Computed values

Q: What does r2SCAN+rVV10 give for the band of the bend of SiH bonded to three Si (2 modes per cell) at the reacting site after the step GeH4(g) → GeH3* + H* (at neighbouring atoms of two dimers in one row (bare Si and bare Ge)) on clean, 2×1-reconstructed (001) face of silicon (cell covering 2.4 square nanometres) (remark: the product may have lower forms)?
A: The lowest harmonic frequency in the band is 618 cm⁻¹ and the highest harmonic frequency in the band is 632 cm⁻¹.

Task: estimate the r2SCAN+rVV10 result for the band of the rock of CH3 bonded to O (4 modes per cell) at the reacting site after the step O-H* + SiPh(OMe)3 → O-SiPh(OMe)2* + MeOH on amorphous SiO2 with 4.1 OH/nm² (cell covering 1.5 square nanometres) (remark: such values missed their lab check in r2SCAN+rVV10; one small patch, and a learned potential made the glass; the product may have lower forms).
Answer: lowest harmonic frequency in the band 1174 cm⁻¹ and highest harmonic frequency in the band 1206 cm⁻¹

Q: What does r2SCAN+rVV10 give for the band of the symmetric N-H stretch of weakly hydrogen-bonded NH2 bonded to Si (the lower in wavenumber of 2 such; 2 modes per cell) at the reacting site after the step N-H* + MoCl5 → N-MoCl4* + HCl on β-Si3N4(0001) with 6.0 NH2 and 6.0 NH per nm² (1.5 nm² cell) (remark: such values missed their lab check in r2SCAN+rVV10; the product may have lower forms)?
A: The lowest harmonic frequency in the band is 3441 cm⁻¹ and the highest harmonic frequency in the band is 3449 cm⁻¹.